{"compound": "amorphous SiO₂ with 4.1 OH per 100 Å² of surface", "system": "HfI4 adsorbed on a full inhibitor layer of (dimethylamino)trimethylsilane (bound by SiMe3(NMe2) + H* → SiC3H9* + C2H7N; 2.8 per nm²), less one molecule per cell,, 1.45 nm² supercell", "method": "transition-state theory on ωB97M-V//r2SCAN+rVV10", "remark": "not checked against measurements; one patch of a glass that a learned potential made; the slab has a lower form; with estimated vibrations", "Arrhenius desorption activation energy of the intact molecule at 250 °C [eV]": 1.01, "log10 k_des (k_des in s⁻¹) for desorption of the intact molecule at 150 °C": 6.1, "log10 k_des (k_des in s⁻¹) for desorption of the intact molecule at 250 °C": 8.5, "log10 k_des (k_des in s⁻¹) for desorption of the intact molecule at 350 °C": 10.0}
{"compound": "CNH* → NH* + C* on Si-terminated CoSi₂(111)", "method": "rev-vdW-DF2", "remark": "not checked against measurements; the surface itself rearranges", "energy change of the surface reaction, each species adsorbed on its own [eV]": 0.99}
{"compound": "3C-silicon carbide", "space_group": "No. 216", "system": "Ba_Si defect, charge state +2, 4 unpaired electrons, free-carrier scattering neglected, defect concentration 1 × 10²⁰ cm⁻³", "method": "HSE06 (partly with r2SCAN force constants) + T-matrix and Boltzmann transport", "remark": "the same calculation in r2SCAN missed its lab check on dopants that give free carriers; the defect's scattering is probably a little low; leaves out scattering by the defect's spin or reorientation; may not be converged in the phonon mesh", "reduction in lattice thermal conductivity at 300 K [%]": 68, "extra thermal resistivity at T = 300 K [m K/kW]": 3.9}
{"compound": "amorphous WO₃ slab with a surface OH density of 4.1 per nm², modeling the native oxide on tungsten", "system": "reaction C4H9S* + H2 → BuSH + H* at a full inhibitor layer of butanethiol (bound by BuSH + OH* → C4H9S* + H2O; 4.1 per nm²), 1.46 nm² supercell", "method": "r2SCAN+rVV10", "remark": "one patch of a glass that a learned potential made", "q_B(reacting W, TS) from Bader charge analysis [e]": 2.92, "q_B(reacting S, TS) from Bader charge analysis [e]": -0.29}